Calculated properties

Be2Mg3Se2Te3 (space group R3m), -2% biaxial strain in the (0001) plane | SCAN+rVV10 | hole mass (harmonic mean over directions) 0.463 m_e | energy relative to the unstrained cell 6.232 meV/atom | mean in-plane stress, positive in tension -1.952 GPa
UCo6Ge6 (space group P6/mmm) | rVV10 | formation energy -0.16 eV/atom
Hf2Ir2Co2InPb (space group P-4m2) | DFT (r2SCAN) | density 14.20 g/cm³ | mean distance to the nearest neighbour 2.761 Å | lattice constant a 4.627 Å | lattice constant c 6.452 Å | mean distance from the Pb site to its 14 nearest neighbours 3.044 Å
Ta2Ru4CuNi (space group P4/mmm) | DFT (PBEsol) | density of states within about 0.2 eV of the Fermi level 0.826 states/eV per atom
Zr4Ag (space group C2/m) | DFT (r2SCAN) | volume 22.0 Å³/atom
Co2N (dicobalt nitride) (space group Pbcn) | DFT-LDA | density of states within about 0.4 eV of the Fermi level 1.005 states/eV per atom
In2ZnSiO4 (space group C2/m) | GAM | formation energy -1.27 eV/atom
La6Sn3O2 (space group I4/mmm) | MACE-MPA-0 (machine-learned potential) | shear modulus (Hill average) 22.96 GPa | Young's modulus (Hill average) 59.90 GPa | elastic constant C11 75.78 GPa | elastic constant C12 45.51 GPa | elastic constant C13 31.53 GPa | elastic constant C33 90.83 GPa
Ti3Pt (space group Cmcm) | DFT (PBEsol) | density of states within about 0.2 eV of the Fermi level 1.171 states/eV per atom | shear modulus (Hill average) 28.80 GPa | Young's modulus (Hill average) 80.70 GPa | Poisson's ratio (Hill average) 0.401 | longitudinal speed of sound in a polycrystal 4.499 km/s | transverse speed of sound in a polycrystal 1.830 km/s
LuFeSi (space group Pnma) | DFT (r2SCAN) | bulk modulus 135 GPa
TiPdNi4 (space group F-43m) | WC (remark: doubtful: it includes the strain energy of another functional's geometry) | formation energy -0.34 eV/atom
Cs2CuBrCl6 (space group I4/mmm), +4.5% shear strain between [001] and [100] | DFT (PBEsol) | energy relative to the unstrained cell 0.876 meV/atom | shear stress 0.211 GPa
Fe6Sc2N (space group P4/mmm) | PBEsol+SOC | net magnetic moment 1.05 μB/atom
Fe7Pt (space group I4/mmm) | SevenNet-0 (machine-learned potential) | shear modulus (Hill average) 36.82 GPa | Young's modulus (Hill average) 104.2 GPa | elastic constant C11 279.7 GPa | elastic constant C12 140.2 GPa | elastic constant C13 195.4 GPa | elastic constant C33 221.0 GPa
Cu3Au-type PdCu3, +2% uniaxial strain along [001] | DFT-LDA | density of states within about 0.2 eV of the Fermi level 0.390 states/eV per atom | mean Fermi velocity 6.769 10⁵ m/s
CoPt7 (space group Fm-3m) | MEAM (force field) (remark: without LO-TO splitting) | highest zone-center phonon frequency 198 cm-1